DFT results

HSE06 gives an O vacancy near the interface of amorphous La2O3 on amorphous HfO2 (0.5 Å into the amorphous HfO2 from interface 1) (remark: one site in one model; the glass itself may hold the carrier; this method missed its lab check) a (0/-1) charge transition level above the VBM of amorphous La2O3 of 4.29 eV and a (-1/-2) charge transition level above the VBM of amorphous La2O3 of 4.41 eV.
HSE06 predicts that a complex of Si on the C site and an O interstitial in 4H-SiC (4H polytype, charge -1, spin 1/2, on the hexagonal site of C, about Cs symmetry, nucleus: O with 4 Si at 1.82 to 1.90 Å, part of the defect, 1.82 Å from the atom with the most spin) (remark: this charge is never the stable one) has a p-projected spin magnetization within the atom's PAW sphere of 0.122 electrons.
r2SCAN+rVV10 predicts that the reaction PH3(g) + CH3* → PH2* + CH4(g) (exchange with a surface group; the molecule's H atom bonds to the surface group's C atom, and the rest of the molecule stays on the surface) at a surface In atom on otherwise clean InAs(110) (a neighbouring As bears H, 1.57 nm² cell) has a TS distance between the H and C atoms that become bonded of 1.46 Å, a TS bond length of the P–H bond that is cleaved of 1.73 Å, a TS bond length of the In–C bond that is cleaved of 2.38 Å and a lower bound on the imaginary vibrational wavenumber of the transition state of 1218 cm⁻¹.
r2SCAN gives a Ga atom (neighbours O at 1.79, 1.83 and 1.83 Å; H at 1.59 Å; nearest metal Ga at 3.08 Å; 1.59 Å from the defect) at an O vacancy with two H 2.7 and 4.2 Å away (charge +2; as one H on metal and a hydroxyl; the missing O was bonded to 3 Ga; the metals nearest to the vacant site are Ga at 2.0 Å, Ga at 2.1 Å, Ga at 2.4 Å, Ga at 2.8 Å and Ga at 3.4 Å) in amorphous Ga-Zn-O with Ga:Zn = 5:1 (remark: not checked against measurements; a learned potential made the glass; without the cell's charged background, about 0.2 eV higher per unit of positive charge; with the core hole its sign may differ) an initial-state contribution to the Ga 1s binding energy shift from the average over Ga atoms in the defect-free film of 0.23 eV and an initial-state Ga 1s core-level binding energy shift relative to the same atom in the defect-free structure of 0.14 eV.
DD-PBE0 on HSE06 geometries predicts that a complex of substitutional Sn on the Ge site and a Si vacancy in zinc-blende SiGe (an ordered alloy, charge -1, spin 1/2, about Cs symmetry, nucleus: Si with 3 Ge at 2.39 to 2.45 Å and 1 Sn at 2.73 Å, 4.25 Å from the atom with the most spin) (remark: sensitive to the k-mesh; rough, as it's sensitive to the k-mesh; the isotropic part lacks core polarization) has a ²⁹Si isotropic hf coupling (A_xx + A_yy + A_zz)/3 of 24.2 MHz and an anisotropic ²⁹Si hyperfine constant b (A∥ = a + 2b) of 2.13 MHz.
HSE06-D3(BJ)//r2SCAN+rVV10 predicts that the reaction N-SiH2(NHtBu)* + N → N-SiH(NHtBu)* + NH (hydrogen abstraction by a radical; following N-H* + SiH2(NHtBu)2 → N-SiH2(NHtBu)* + tBuNH2; the grafted Si is bonded to one NH of the surface) on (0001) surface of β-Si3N4 covered with NH2 (6.0 nm⁻²) and NH (6.0 nm⁻²) (calculated in a cell of 1.50 square nanometers) has a lowest unoccupied eigenvalue of the final-state slab (E_vac = 0, any gas-phase product removed) of -1.65 eV.
LAK on r2SCAN geometries gives an O atom (bonded to 1 In and 2 Ga at 1.87 to 2.14 Å) in amorphous In-Ga-O with In:Ga = 1:2 (sample 8, generated by quenching, no defect introduced) (remark: such values missed their lab check; a learned potential made the glass) a ¹⁷O C_Q of 2.67 MHz.
rev-vdW-DF2 gives an ordered monolayer of the amine C4H11N (R-NH2 → RNH2*, R = butyl) on (111) face of bare gold (2-molecule cell, 3.92 molecules/nm²) (remark: this kind of calculation missed its lab check; such tilts were far too large; without the herringbone reconstruction; not every molecule is bonded to the surface) an average inclination of the tails to the substrate normal of 63 degrees.
HSE06 on r2SCAN geometries gives a Zn atom (bonded to 3 O; 2.38 Å from the defect) at interstitial H (charge -1; as a hydroxyl; nearest metals Zn at 2.4 Å, Ga at 2.4 Å, Zn at 2.5 Å, Zn at 2.6 Å and Ga at 2.6 Å) in In-Ga-Zn oxide (amorphous, 1:3:6 metal atomic ratio) (remark: such values missed their lab check; a learned potential made the glass; metals trap two of the electrons, and in HSE06 such forms are almost never as stable as charge +1; includes a lasting rearrangement of the glass) a ⁶⁷Zn NQCC (C_Q) of 17.2 MHz.
r2SCAN predicts that an O vacancy holding one H in amorphous In-Ti oxide (In:Ti = 5:1) (charge -1, with H bonded to In at 1.87 Å, In at 1.89 Å, and 2.37 Å from the nearest O) (remark: a learned potential made the glass; this method's wavenumbers just missed their lab check) has a highest harmonic vibrational frequency of H of 1454 cm⁻¹ and a QTAIM charge of H of -0.46 e.
optB86b-vdW on r2SCAN geometries predicts that Os dissolved in cubic HfC in Fm-3m, No. 225 (element-rich limits at μ_i = μ_i(pure element) or where a vacancy formation energy reaches zero, other compounds neglected) (remark: the same calculation in r2SCAN missed its lab check) has an equilibrium activation energy for diffusion by the C vacancy mechanism, relative to its most stable site (Hf-rich limit) of 4.91 eV and an equilibrium activation energy for diffusion by the C vacancy mechanism, relative to its most stable site (C-rich limit) of 9.16 eV.
r2SCAN predicts that an interstitial H atom near the interface of SiO2 with GaN(1-100) (4.6 Å into the amorphous SiO2 from interface 1, bonded to 1 O at charge +1, bonded to 1 Si at charge -1, Fermi level at the VBM of GaN, against H2 molecules) (remark: one site in one model; not checked against measurements) has a ΔE_f, charge state 0 of 2.25 eV.
r2SCAN gives an O atom (bonded to 4 In; 3.02 Å from the defect) at an O vacancy (charge 0; the missing O was bonded to 3 In; nearest metals In at 1.8 Å, In at 2.0 Å, In at 2.6 Å, In at 3.5 Å and In at 3.8 Å) in amorphous In2O3 (remark: not checked against measurements; a learned potential made the glass; the structure isn't a minimum in HSE06; with the core hole its sign may differ) an initial-state contribution to the O 1s binding energy shift from the average over O atoms in the defect-free film of 0.29 eV and an initial-state O 1s core-level binding energy shift relative to the same atom in the defect-free structure of 0.19 eV.
ωB97M-V/C-PCM//B3LYP-D4 gives the oxidation of the Ge–Si bond in SiGe (modeled as a GeH3-SiH3 cluster) by H2O2 together with F⁻ in aqueous solution (stepwise oxidation by 1 molar preassociated etchant with 3 added explicit waters) (remark: this method missed its lab check; no saddle was found, so a constrained structure stands in for it) a Gibbs energy at 25 °C of the second transition state, where the germanium–silicon bond breaks, referenced to infinitely separated reactants of 54.7 kJ/mol.
r2SCAN+rVV10 on rev-vdW-DF2 geometries predicts that an ordered monolayer of the thiol C6HF5S (R-SH → RS* + ½ H2, R = pentafluorophenyl) on (110) face of bare molybdenum (remark: this kind of calculation missed its lab check; at one density or more, a packing with broken molecules is lower, so the layer may not last) has a most stable coverage by energy per molecule (among 2.86, 3.58 and 4.09) of 4.09 molecules/nm².
optB88-vdW//rev-vdW-DF2 predicts that the SiH3N(CH3)2* → SiH2N(CH3)2* + H* step on Si-terminated CoSi2(111) at an acetylacetonate (acac) precoverage of 3.4 nm⁻² (1.49 nm² cell, acac: acetylacetonate) (remark: the same calculation in rev-vdW-DF2 missed its lab check on clean surfaces' barriers; the layer has a lower arrangement that the search missed; the surface itself rearranges; counts from the reactant's rearranged layer; the top may be too high, as its layer is in a higher form than the reactant's) has a transition-state energy referenced to the vapour-phase reactant of 0.62 eV.
r2SCAN+rVV10 gives a lone Cr ad-atom directly on InP(110), with no layer in between a shortest distance to an P atom at the transition state of the lowest-barrier hop of 2.48 Å, an adatom z coordinate at the saddle point of the easiest hop, with the clean surface's topmost atom at z = 0 of -0.09 Å, a Bader charge at the transition state of the lowest-barrier hop of 0.75 e and an abs(m_s) of the adatom from Hirshfeld partitioning, saddle point of the lowest-barrier hop of 4.08 Bohr magnetons.
PBEsol ΔSCF on r2SCAN+rVV10 geometries gives a surface O atom (bonded to Ti, and to Mo of the adsorbate; 0.7 Å above the adsorbate-free surface's top heavy atom) beside reacted MoF6 (split into F4MoO (with O from the slab, on O and Ti) and 2 × F (on Ti)) on clean rutile TiO2(110) (adsorbate coverage of 0.87 per nm²) (remark: its lab check passed, but had no case like this; other products may be lower) an E_B(O 1s) (adsorbate-free surface E_vac = 0, calibrated to one experimental line) of 536.18 eV and an O 1s core-level shift with respect to the substrate line of 0.06 eV.
r2SCAN+rVV10 gives a gain peak (mostly the O-H stretch of OH bonded to Zn) in the infrared difference spectrum (after less before, reacting groups only, field normal to the surface, 20 cm-1 line width) of the step O-H* + HfCl4 → O-HfCl3* + HCl on (0001) facet of hexagonal wurtzite ZnO hydroxylated to 5.6 bridging OH sites per nm² (cell covering 1.1 square nanometres) (remark: such values missed their lab check in r2SCAN+rVV10; the slab has an unscreened polarization field; the product may have lower forms) a harmonic vibrational wavenumber ν̃ of 3814 cm⁻¹.
r2SCAN+rVV10 predicts that an Au interstitial in 2H-MoSe2 in P63/mmc, No. 194 has a nearest-neighbour Au–Se distance, charge state +1 of 2.32 Å and a nearest-neighbour Au–Se distance, charge state 0 of 2.63 Å.
PBE0-D3(BJ)//ωB97X-D3(BJ) predicts that an intermediate of the gas-phase addition Mo((CH3)3CN)2(N(CH3)2)2 + BH3 → MoH(BH2NC(CH3)3)((CH3)3CN)(N(CH3)2)2 (on the singlet surface, new bonds made with the old ones still present) (remark: not checked against measurements) has a H − H(separated reactants) at 298 K of -154.8 kJ/mol.
HSE06 on r2SCAN geometries gives Ga on Al's site at the perfect basal screw dislocation in AlN in P63mc (Burgers vector 1/3⟨11-20⟩, line along ⟨11-20⟩, core structure: shuffle set, in the middle of a six-membered ring, one defect per 12.4 Å of line) (remark: not checked against measurements) a stable q (core site, E_F − E_V = E_g/2) of 0.00 e, a most stable charge state in the bulk with the Fermi level at mid-gap of 0.00 e and a core-site defect level (0/-2) above bulk E_v of 4.70 eV.
PBE0-D3(BJ)/SMD//B3LYP-D4 gives aqueous Si–N hydrolysis of the Si(NH2)3-NH2 cluster model of SiN_x with water as the attacking species (A-type (associative) path, +1 explicit H2O, neat water) (remark: this method missed its lab check) a complexation free energy at 25 °C (reactant complex minus separated reactants) of 5.7 kJ/mol, a Gibbs free energy of the first transition state (Si-O bond formation and 2 H transfers) relative to the separated reactants at 25 °C of 83.7 kJ/mol, a Gibbs energy of the addition intermediate at 25 °C measured from the isolated reactants of 0.1 kJ/mol and a product-complex free energy at 25 °C, referenced to the free reactants of -44.3 kJ/mol.
LC-ωPBE-D3(BJ)/SMD//B3LYP-D4 predicts that the wet-etch step in which aqueous F⁻ breaks the Si-Ge bond of the SiGe cluster model Si(OH)3-Ge(SiH3)3 (3 additional explicit H₂O, etchant at 1 mol L⁻¹, associative reaction path) (remark: this method missed its lab check; ωB97M-V's barriers for Ge and SiGe are far above those from measured etch rates) has a largest free energy barrier at 25 °C measured from the reactants or any preceding minimum of 45.7 kJ/mol and a log10 of the Eyring rate constant per bond (s⁻¹) at 25 °C and 1 M etchant of 4.8.